DFT results

formula & space group & case & method & remark & result & measured \\
\hline
NbSi3C4 & P3m1 & - & GFN1-xTB (tight binding) & - & N(E) within ~0.4 eV of EF 0.425 states/eV per atom & - \\
TaTi3Se8 & P-3m1 & +1.2% biaxial strain in the (0001) plane & GFN1-xTB (tight binding) & doubtful: it relaxed to a cell whose proportions differ from the given one's by over 8% & N(E) within ~0.4 eV of EF 0.905 states/eV per atom; strain energy Es 2.368 meV/atom; mean in-plane stress σ∥ (positive = tensile) 1.238 GPa & - \\
monoclinic ordered Si0.5Ge0.5 & Pm, no. 6 & -1% axial strain in the [001] direction & PBEsol & - & unit-cell parameter a 6.792 angstrom; length of lattice vector b 3.945 angstrom; lattice parameter c 6.731 angstrom; mass density 3.922 g/cm3; average nearest-neighbor distance ⟨dNN⟩ 2.380 angstrom; shortest Si–neighbor distance in the first coordination shell 2.358 angstrom & - \\
tetragonal NiCo & P4/mmm, no. 123 & biaxial ε∥ = +1.5%, (001) plane & LDA & - & calculated band-gap energy 0.00 eV & - \\
hexagonal ReMoW2S8 & P-6m2, no. 187 & [1-100], [11-20] shear strain component = +3% & rev-vdW-DF2 & - & N(E) within ~0.4 eV of EF 0.300 states/eV per atom; strain energy Es 3.666 meV/atom; τ 2.162 GPa & - \\
B2 PtTi & Pm-3m, no. 221 & - & SevenNet-l3i5 (machine-learned potential) & without LO-TO splitting & highest optical phonon frequency at Γ 51 cm-1 & - \\
rhombohedral CdPbSeTe & R3m, no. 160 & biaxial ε∥ = -1.2%, (10-10) plane & PBE & doubtful: the gap is so narrow that the bands may be crossed or inverted & calculated band-gap energy 0.09 eV & - \\
Si3C2Ge & P3m1 & - & PBEsol & - & N(E) within ~0.4 eV of EF 0.187 states/eV per atom & - \\
rhombohedral ZrAl2CaO6 & R32, no. 155 & constrained to the CaAl2TiO6 lattice & r2SCAN & doubtful & hole effective mass (harmonic mean over directions) 1.798 m0 & - \\
cubic SnC7 & P-43m, no. 215 & - & LAK & - & lowest zone-center optical phonon frequency (negative if imaginary) 311.7 cm-1 & - \\
cubic HgSO4 & F-43m, no. 216 & - & PBE+D3(BJ) & doubtful: the cell is unstable against strain in DFT & elastic stiffness constant C11 47.69 GPa; elastic stiffness constant C12 52.48 GPa; elastic stiffness constant C44 -13.31 GPa & - \\
rock-salt LaN & Fm-3m & - & PET-OMat-S (machine-learned potential) & - & ΔEf -1.37 eV atom⁻¹ & formation enthalpy -302 kJ/mol (rock salt) \\